DFT results

monoclinic Y₂NiAlO₆ (yttrium nickel aluminum oxide) (space group #14), (001)-oriented surface, terminated by a half layer of O, with Y₂O₂ beneath, from the bulk band edges by HSE06 => electron affinity χ 4.63 eV
orthorhombic Cd₄TeSe₃ (space group #25), (001)-oriented surface, terminated by a half layer of Cd, with TeSe beneath, from the bulk band edges by r²SCAN+rVV10 => electron affinity χ 4.54 eV
CsLa2CuSe4 (space group Cmcm), (001) surface, ending in half a plane of CsCuSe over Se, from the bulk band edges by HSE06 => electron affinity χ 3.20 eV
CaPbO3 (space group Pnma), (010) surface, ending in O over Pb, from the bulk band edges by r2SCAN => electron affinity χ 5.09 eV
orthorhombic HgCd₂SeS₂ (space group #36), (110)-oriented surface, HgCdSeS-terminated, with Cd₂S₂ beneath, from the bulk band edges by r²SCAN+rVV10 => electron affinity χ 5.16 eV
Zn3Ta2O8 (space group C2/c), (001) surface, ending in half a plane of Zn over O, O, Ta, 2 O, Zn, 2 O, Ta, O, O, 2 Zn and O, from the bulk band edges by HSE06 => electron affinity χ 3.12 eV
CsCuUSe3 (space group Cmcm), (001) surface, ending in half a plane of CsCuSe over Se, from the bulk band edges by r²SCAN+rVV10 => electron affinity χ 3.70 eV
monoclinic Ba₂SrMoO₆ (barium strontium molybdenum oxide) (space group #12), (111̄)-oriented surface, O-terminated, with 2 Ba beneath, from the bulk band edges by r2SCAN => electron affinity χ 1.72 eV
tetragonal Cu₂BeGeTe₄ (space group #82), (110)-oriented surface, CuBeTe₂-terminated, with CuGeTe₂ beneath, from the bulk band edges by r²SCAN+rVV10 => electron affinity χ 5.08 eV
orthorhombic K₂Cu(CO₃)₂ (space group #43), (010)-oriented surface, O-terminated, with O, a half layer of C and KO beneath, from the bulk band edges by HSE06 => electron affinity χ 3.57 eV
PrY3S6 (space group P21/m), (30-1) surface, ending in S over 2 S, from the bulk band edges by HSE06 (remark: 4f levels left out) => electron affinity χ 4.83 eV
L-Mg₂NF, (101)-oriented surface, F-terminated, with Mg beneath, from the bulk band edges by r2SCAN => electron affinity χ 0.89 eV